DFT results

When a Fe-for-Si substitution in 3C-SiC (space group F-43m, no. 216) (charge state -1, 5 unpaired electrons, free-carrier scattering neglected, defect concentration 1 × 10²⁰ cm⁻³, T = 300 K, RTA) is calculated with PBEsol (partly with r²SCAN force constants) + T-matrix and Boltzmann transport (remark: the same calculation in r2SCAN missed its lab check on dopants that give free carriers; the defect's scattering is probably a little low; leaves out scattering by the defect's spin or reorientation; may not be converged in the phonon mesh), the frequency below which phonons carry 50% of the heat is 2.9 THz and the phonon mean free path (MFP) at which cumulative κ reaches 50% of the total is 990 nm.